Within optB88-vdW//rev-vdW-DF2, the reaction Ru(PhEt)(chd)* → Ru(cyclo[CH2CHCHCHCHCH])(PhEt)* + H* on Ru(10-15) precovered with 1.2 PhEt per nm² (1.69 nm² cell, PhEt: ethylbenzene, chd: 1,3-cyclohexadiene) (remark: the same calculation in rev-vdW-DF2 missed its lab check on clean surfaces' barriers) is found to have a TS energy vs. gas-phase reactant of -4.73 eV and a ΔETS relative to the clean surface (gas-phase reference for both) of 0.33 eV. Within r²SCAN+rVV10//rev-vdW-DF2, the reaction Ni(iPr-amd)2* → Ni(CH3CH(CH3)NC(CH2)NCH(CH3)CH3)(iPr-amd)* + H* on Ni/Si-terminated NiSi(111) precovered with 1.3 N(CH3)2 per nm² (1.54 nm² cell, iPr-amd: N,N'-diisopropylacetamidinate) (remark: the same calculation in rev-vdW-DF2 missed its lab check on clean surfaces' barriers) is found to have a TS energy vs. gas-phase reactant of -2.02 eV and a ΔETS relative to the clean surface (gas-phase reference for both) of 0.66 eV.